At the SCAN+rVV10 level, Cs2TcBr6 (Fm-3m) shows a density of states within about 0.2 eV of the Fermi level of 1.515 states/eV per atom.

At the GGA-PBEsol level, the (101) surface of Fe4Co3 (I4/mmm) (8.3 Å film) shows a density of states within about 0.2 eV of the Fermi level of 0.769 states/eV per atom, a spin polarisation near the Fermi level of -55.99 % and a largest spin moment on one atom of 2.975 μB.

According to BLYP, CoAl3 (P-3m1) has a density of states within about 0.2 eV of the Fermi level of 0.585 states/eV per atom, a mean Fermi velocity of 4.229 10⁵ m/s, a spin polarisation near the Fermi level of -16.75 % and a largest spin moment on one atom of 0.487 μB.

According to GGA-PBEsol, a (101)-oriented CaLaCo4As4 surface (P4/mmm) (14.8 Å film) has a density of states within about 0.2 eV of the Fermi level of 0.649 states/eV per atom, a spin polarisation near the Fermi level of 11.22 % and a largest spin moment on one atom of 0.741 μB.

According to DFT-LDA, a (001)-oriented Hf2Ir surface (I4/mmm) (5.2 Å film) has a density of states within about 0.2 eV of the Fermi level of 0.825 states/eV per atom.

At the r2SCAN meta-GGA level, the (010) surface of MoRuNi (P21/m) (4.2 Å film) shows a density of states within about 0.2 eV of the Fermi level of 1.135 states/eV per atom.

According to GGA-PBEsol, Au4InSnSb2 (I4/mmm) (remark: doubtful) has a density of states within about 0.2 eV of the Fermi level of 0.504 states/eV per atom.

According to GGA-PBEsol, a (100)-oriented LaIr2GeSi surface (I4mm) (4.1 Å film) has a density of states within about 0.2 eV of the Fermi level of 0.517 states/eV per atom.

At the MS0 level, a (110)-oriented α-TiPt surface (8.2 Å film) shows a density of states within about 0.2 eV of the Fermi level of 0.691 states/eV per atom.

According to HSE06 hybrid DFT, a (110)-oriented Ir2ZnAl surface (Fm-3m) (12.7 Å film) (remark: doubtful) has a density of states within about 0.2 eV of the Fermi level of 0.297 states/eV per atom.

At the v2-sregTM level, a thin film exposing the (100) face of AuIn8Bi2 (about 8 Å thick (on the ordered crystal's own axes), with Sn for the outermost In) (remark: doubtful) shows a density of states within about 0.2 eV of the Fermi level of 0.697 states/eV per atom.

According to vdW-DF-cx, a (110)-oriented Ta3NbMo2 surface (P4/mmm) (4.5 Å film) has a density of states within about 0.2 eV of the Fermi level of 1.291 states/eV per atom.

According to GGA-PBEsol, a (100)-oriented Ag2CuSnTe4 surface (I-42m) (12.2 Å film) has a density of states within about 0.2 eV of the Fermi level of 0.427 states/eV per atom.

At the rVV10 level, Bi3Te4 (R-3m) (remark: doubtful) shows a density of states within about 0.2 eV of the Fermi level of 0.512 states/eV per atom.

According to SOGGA, a (100)-oriented U2Fe2Sn surface (P4/mbm) (10.8 Å film) has a density of states within about 0.2 eV of the Fermi level of 1.522 states/eV per atom.

At the GGA-PBEsol level, a (110)-oriented Nb5W3 surface (P4/mmm) (6.8 Å film) shows a density of states within about 0.2 eV of the Fermi level of 1.053 states/eV per atom.

At the r2SCAN meta-GGA level, the (101) surface of Ti2Ag (I4/mmm) (5.6 Å film) shows a density of states within about 0.2 eV of the Fermi level of 1.401 states/eV per atom.

According to GAM, a (010)-oriented Co2Pt2Cu surface (Imm2) (5.4 Å film) has a density of states within about 0.2 eV of the Fermi level of 1.244 states/eV per atom, a spin polarisation near the Fermi level of -70.14 % and a largest spin moment on one atom of 2.099 μB.

According to HSEsol, Pt8Al (I4/mmm) has a density of states within about 0.2 eV of the Fermi level of 0.688 states/eV per atom.

At the GGA-PBEsol level, a (101)-oriented Mo4Rh5Zn surface (P4/mmm) (5.4 Å film) shows a density of states within about 0.2 eV of the Fermi level of 0.965 states/eV per atom.

At the HISS level, the (110) surface of Zr (Fm-3m) (14.2 Å film) shows a density of states within about 0.2 eV of the Fermi level of 0.929 states/eV per atom.

At the GGA-PBEsol level, a (010)-oriented TiMo3 surface (Immm) (6.6 Å film) shows a density of states within about 0.2 eV of the Fermi level of 1.271 states/eV per atom.

At the BEEF-vdW level, Au3Ag2In2 (C2/m) shows a density of states within about 0.2 eV of the Fermi level of 0.269 states/eV per atom.

According to GGA-PBEsol, the (10-10) surface of La2RuIr3 (P63/mmc) (4.7 Å film) has a density of states within about 0.2 eV of the Fermi level of 1.208 states/eV per atom.

At the HSE06 hybrid DFT level, a thin film exposing the (110) face of RhPt4 (about 9 Å thick ({210} on the underlying cubic axes)) shows a density of states within about 0.2 eV of the Fermi level of 0.692 states/eV per atom.

At the r2SCAN+rVV10 level, a (100)-oriented Mg2B surface (C2/m) (10.8 Å film) shows a density of states within about 0.2 eV of the Fermi level of 0.273 states/eV per atom.

According to r2SCAN+SOC, a (110)-oriented LaZnAl surface (C2/m) (7.9 Å film) has a density of states within about 0.2 eV of the Fermi level of 0.743 states/eV per atom.

At the HSE06 hybrid DFT level, the (100) surface of Mg5Zn4 (I4/mmm) (4.4 Å film) shows a density of states within about 0.2 eV of the Fermi level of 0.418 states/eV per atom.

According to HSE06 hybrid DFT, Ce2Ru2Al (Cmce) has a density of states within about 0.2 eV of the Fermi level of 0.622 states/eV per atom.

At the HSE06 hybrid DFT level, Ba3Al2Ge2 (Immm) shows a density of states within about 0.2 eV of the Fermi level of 0.270 states/eV per atom.

At the HSE06 hybrid DFT level, YMn4Si2 (Cmmm) shows a density of states within about 0.2 eV of the Fermi level of 0.437 states/eV per atom.

At the HSE06 hybrid DFT level, a (11-20)-oriented Mg4Au3Cu surface (R-3m) (4.6 Å film) (remark: doubtful) shows a density of states within about 0.2 eV of the Fermi level of 0.364 states/eV per atom.